Calculated properties

r2SCAN run on Ba4Au (Pm-3m, No. 221) (remark: metallic, and in good metals electrons carry most of the heat) finished: Pugh ratio (K/G) = 1.87, longitudinal speed of sound = 2.40 km/s, transverse sound velocity = 1.34 km/s, average acoustic velocity = 1.49 km/s, θD = 116 K, theoretical minimum κL = 0.19 W/(m K)
r2SCAN run on MgZnGeO4 (Imma) finished: Pugh ratio (K/G) = 2.03, longitudinal speed of sound = 7.63 km/s, transverse sound velocity = 4.16 km/s, average acoustic velocity = 4.64 km/s, θD = 638 K, theoretical minimum κL = 1.9 W/(m K)